{"compound": "NbSiC2", "space_group": "R3m, no. 160", "system": "substitutional phosphorus impurity at the carbon site (next to 3 Nb and 1 Si), 1 in 14", "method": "PBE", "substitution energy [eV]": 0.31}